DFT results

With rVV10, we obtain for TiZr$_2$S$_2$Se$_4$ [P3m1, no. 156] (remark: without LO-TO splitting) a highest Γ-point phonon frequency of 311 1/cm. Calculations on AsTe$_3$ [Pmmm, no. 47] (keeping the SbTe$_3$ lattice) with N12 (remark: without LO-TO splitting) yield a highest Γ-point phonon frequency of 138 1/cm. With PBEsol, we obtain for V$_3$Ta$_2$HfC$_3$ [P3m1, no. 156] (remark: without LO-TO splitting) a highest Γ-point phonon frequency of 665 1/cm. With PBEsol, we obtain for Hg$_2$SSe [Pmm2, no. 25] (remark: without LO-TO splitting) a highest Γ-point phonon frequency of 253 1/cm. Calculations on ZrIn2Al [I-4m2] with r2SCAN (remark: without LO-TO splitting) yield a highest Γ-point phonon frequency of 217 1/cm. With PBEsol, we obtain for Rb2CsKAg4S4 [C2/m] (+2% biaxial strain in the (100) plane) (remark: without LO-TO splitting) a highest Γ-point phonon frequency of 255 1/cm. Calculations on InGa5P3Sb3 [P3m1] (on the lattice of InAl5P3Sb3) with MACE-MPA-0 (machine-learned potential) (remark: without LO-TO splitting) yield a highest Γ-point phonon frequency of 341 1/cm. With PBEsol, we obtain for purple gold (Al$_2$Au) ((111) plane strained biaxially by -1%) (remark: without LO-TO splitting) a highest Γ-point phonon frequency of 272 1/cm. With r2SCAN, we obtain for YLuNb2O8 [Cm] (remark: without LO-TO splitting) a highest Γ-point phonon frequency of 858 1/cm. Calculations on Al$_2$ZnAgLa [I-4m2, no. 119] with PBEsol (remark: without LO-TO splitting) yield a highest Γ-point phonon frequency of 352 1/cm. Calculations on InRe [P6/mmm, no. 191] (keeping the MnIn lattice) with PBEsol (remark: without LO-TO splitting) yield a highest Γ-point phonon frequency of 265 1/cm. With SevenNet-0 (machine-learned potential), we obtain for Ga$_2$In$_2$AsSb$_3$ [Pmm2, no. 25] (remark: without LO-TO splitting) a highest Γ-point phonon frequency of 197 1/cm. Calculations on Co3NiRu4 [Im-3m] (on the lattice of Co3NiMn4) with HSE06 (remark: doubtful; without LO-TO splitting) yield a highest Γ-point phonon frequency of 293 1/cm. With PBEsol, we obtain for AlCuRu [P4/nmm, no. 129] (remark: without LO-TO splitting) a highest Γ-point phonon frequency of 331 1/cm. With rev-vdW-DF2, we obtain for PtGe$_2$ [Fm-3m, no. 225] (keeping the PtSn$_2$ lattice) (remark: without LO-TO splitting) a highest Γ-point phonon frequency of 74 1/cm. With PBEsol, we obtain for SrBaTe$_2$ [P4/mmm, no. 123] (3 GPa) (remark: without LO-TO splitting) a highest Γ-point phonon frequency of 139 1/cm. Calculations on HfRb$_2$Cl$_2$I$_4$ [C2/m, no. 12] (-0.5% [100] uniaxial strain) with HSEsol (remark: without LO-TO splitting) yield a highest Γ-point phonon frequency of 299 1/cm. Calculations on LiCs$_4$I$_5$ [R-3m, no. 166] with MACE-MPA-0 (machine-learned potential) (remark: without LO-TO splitting) yield a highest Γ-point phonon frequency of 184 1/cm. Calculations on Te2Se [R3m] (at 1.5 GPa) with r2SCAN+D3(BJ) (remark: without LO-TO splitting) yield a highest Γ-point phonon frequency of 209 1/cm. With PBEsol, we obtain for K2NiCl4 [P4/mmm] (remark: without LO-TO splitting) a highest Γ-point phonon frequency of 372 1/cm. Calculations on D03 Fe3Ga [Fm-3m] with PBEsol (remark: without LO-TO splitting) yield a highest Γ-point phonon frequency of 286 1/cm. Calculations on Ni$_4$Sr$_3$BaSi$_4$ [I4mm, no. 107] (+2.25% biaxial strain in (100), no Poisson relaxation) with PET-OMAD-S (machine-learned potential) (remark: without LO-TO splitting) yield a highest Γ-point phonon frequency of 356 1/cm. Calculations on Zn$_2$CuNb [P4/mmm, no. 123] with HSE06 (remark: without LO-TO splitting) yield a highest Γ-point phonon frequency of 222 1/cm. Calculations on CrB-type NbB (+1.6% biaxial strain in (001), no Poisson relaxation) with SevenNet-0 (machine-learned potential) (remark: without LO-TO splitting) yield a highest Γ-point phonon frequency of 561 1/cm. Calculations on double perovskite NbScBa$_2$O$_6$ with r2SCAN (remark: without LO-TO splitting) yield a highest Γ-point phonon frequency of 794 1/cm. With r2SCAN+D3(BJ), we obtain for Mo$_3$TiS$_6$Te$_2$ [P3m1, no. 156] ((0001) plane strained biaxially by -1.5%) (remark: without LO-TO splitting) a highest Γ-point phonon frequency of 455 1/cm. Calculations on LiSrP [P-6m2] (+2.4% biaxial strain in the (11-20) plane) with SG4 (remark: without LO-TO splitting) yield a highest Γ-point phonon frequency of 432 1/cm. Calculations on NbLi$_3$Se$_2$Te$_2$ [Cmm2, no. 35] with HISS (remark: without LO-TO splitting) yield a highest Γ-point phonon frequency of 400 1/cm. With PET-MAD-S 1.6 (machine-learned potential), we obtain for Ga$_2$In$_2$NSb$_3$ [P3m1, no. 156] (remark: without LO-TO splitting) a highest Γ-point phonon frequency of 521 1/cm. Calculations on AuPd$_3$ [I4/mmm, no. 139] (4 GPa) with SevenNet-0 (machine-learned potential) (remark: without LO-TO splitting) yield a highest Γ-point phonon frequency of 171 1/cm. With r2SCAN, we obtain for B$_2$NSb [R3m, no. 160] (remark: without LO-TO splitting) a highest Γ-point phonon frequency of 1124 1/cm. Calculations on MoNb$_4$ [I4/m, no. 87] ((001) plane strained biaxially by +1%) with PBEsol (remark: without LO-TO splitting) yield a highest Γ-point phonon frequency of 224 1/cm.